When a V_Sb⁰ center in InGa2As2Sb (space group P3m1, No. 156) (24-atom cell, from the pure elements) is calculated with GGA-PBE (remark: doubtful: it includes the strain energy of another functional's geometry), the defect formation enthalpy ΔHf is 1.70 eV. When a V_Rb⁰ center in RbBF4 (space group Cmcm, No. 63) (36-atom cell, from the pure elements) is calculated with SevenNet-l3i5+D3(BJ) (machine-learned potential), the defect formation enthalpy ΔHf is 5.19 eV. When a neutral Ge vacancy (site 1 of 5) in Ge5SnN8 (space group Pm) (28-atom cell, from the pure elements) is calculated with PET-OMat-S (machine-learned potential), the defect formation enthalpy ΔHf is 8.64 eV. When a V_Ga⁰ center (next to 6 Ga) in Ga13C2 (gallium carbide) (space group R-3m, No. 166) (30-atom cell, Ga-rich) is calculated with GGA-PBEsol, the defect formation enthalpy ΔHf is 1.82 eV. When a V_N⁰ center in rock-salt HfN (space group Fm-3m, No. 225) (32-atom cell, N-rich) is calculated with SevenNet-l3i5 (machine-learned potential), the defect formation enthalpy ΔHf is 2.93 eV. When a S_Te⁰ center in a sheet of HfSTe (under +2% of biaxial strain in its plane, 36-atom cell, from the pure elements) is calculated with MACE-MPA-0 (machine-learned potential), the defect formation enthalpy ΔHf is -0.96 eV. When a neutral Li-on-Sr antisite in LiSr3SbO6 (space group R-3c) (44-atom cell, from the pure elements) is calculated with PET-OMat-S (machine-learned potential), the defect formation enthalpy ΔHf is 3.31 eV. We ran GGA-PBEsol on a V_Co⁰ center in rutile-type CoF2 (24-atom cell, F-rich) (remark: doubtful) and found that its defect formation enthalpy ΔHf is -4.46 eV.